HSE06 gives the (11-20) surface of BaRh2In (R-3m) (6.9 Å film) a work function of 3.2 eV.
PBEsol predicts that the neutral C vacancy (site 6 of 6) in trigonal TiSi4TaC6 (P3m1) (cell size N_atoms = 48) has a density of states within about 0.4 eV of the Fermi level of 0.183 states/eV per atom.
r²SCAN predicts that Sr substituting for K in β-KP2SbSe6 (P21) (1 in 4) has a substitution energy of -1.1 eV.
PBEsol predicts that a (001)-oriented surface of tetragonal Mo5Al3 (I4/mcm) (thickness t = 11.1 Å) has a work function of 4.5 eV.
HSE06 predicts that the (100) surface of La3Ni2Ge2 (Immm) (8.5 Å film) has a density of states within about 0.2 eV of the Fermi level of 0.594 states/eV per atom.
r²SCAN predicts that a neutral Li-on-Ta antisite in cubic LiTaCoAl (F-43m) (cell size N_atoms = 32) has a net spin moment of the cell of 4 μB and a largest spin moment on one atom of 0.468 μB.
HSE06 predicts that a (100)-oriented surface of monoclinic CaBiS2Cl (C2/m) (thickness t = 13.2 Å) has an ionization energy of 5.9 eV.
HSE12s predicts that a (100)-oriented surface of tetragonal Rb3O4F (I4/mmm) (thickness t = 10.1 Å) has a theoretical band gap of 0.0 eV.
r²SCAN gives the (11-20) surface of Cd2Zn2Se3Te (R3m) (8.4 Å film) an ionization energy of 5.8 eV.
PBEsol predicts that a (101) slab of Co2PtNi2Al5 (thickness ≈ 8 Å, indices referred to the ordered cell, Fe substituted for the outermost Al) has a mean distance to the nearest neighbour of 2.433 Å, a height between the outermost atoms of 7.738 Å and a distance from a replaced site to the nearest atom of the rest of the film of 2.350 Å.
HSE06 predicts that substitutional Pd on the Pt site in tetragonal SrPt2Cd4 (P42/mnm) (1 in every 8 substituted) has a density of states within about 0.4 eV of the Fermi level of 0.314 states/eV per atom.
PBEsol gives a (101)-oriented surface of tetragonal Au2In (I4/mcm) (thickness t = 13.6 Å) (remark: doubtful) a density of states within about 0.2 eV of the Fermi level of 0.340 states/eV per atom.
rVV10 predicts that trigonal RhPCl2 (P3m1) has an electron effective mass of 0.59 electron masses.
HSE06 predicts that Bi substituting for Ta in alpha-Ta2C (P-3m1) (1 in 18) has a substitution energy of 5.9 eV.
HSE06 predicts that monoclinic HfTiV10 (C2/m) (remark: doubtful: the cell and its end members may not have kept one structure) has an energy of mixing from TiV5 and HfV5 in the Cmmm structure of 1.896 meV/atom.
HSE06 predicts that a (010) slab of FeCoSi (approximately 7 Å thick, with Rh on the outermost Co sites) has a theoretical band gap of 0.0 eV.
HSE06 predicts that Au substituting for Ru in Ru2FeAl (R-3m) (1 in 16) has a density of states within about 0.4 eV of the Fermi level of 0.348 states/eV per atom, a net spin moment of the cell of 0.093 μB and a largest spin moment on one atom of 3.578 μB.
PET-OMAD-S (machine-learned potential) predicts that Na substituting for Rb in RbTlIn2Cl4 (P2/m) (1 in 4) has a substitution energy of 0.3 eV.
vdW-DF3-opt2 gives substitutional In on the Ga site in cubic NiGaSn (F-43m) (1 in every 8 substituted) a density of states within about 0.4 eV of the Fermi level of 0.372 states/eV per atom.
HSEsol gives a (100)-oriented surface of tetragonal Cs2CuAuCl2Br4 (I4/mmm) (thickness t = 11.2 Å) a theoretical smallest direct gap of 1.508 eV.
PET-OMAD-S (machine-learned potential) gives substitutional Zr on the Nb site in rhombohedral NbMo7 (R-3m) (1 in every 4 substituted) a substitution energy of 0.3 eV.
PBE0 gives Cs2Li2SiO4 (P-1) a theoretical band gap of 6.3 eV.
optB88-vdW predicts that substitutional Ba on the Ca site (next to 1 Ca, 12 Pt and 3 Sr) in monoclinic SrCa3Pt8 (Cm) (1 in every 9 substituted) (remark: doubtful: it includes the strain energy of another functional's geometry) has a substitution energy of 0.7 eV.
r²SCAN predicts that the neutral Al vacancy in tetragonal CaPtZnAl2 (I4mm) (25-atom simulation cell, with respect to the elemental phases) has a formation energy of 1.9 eV.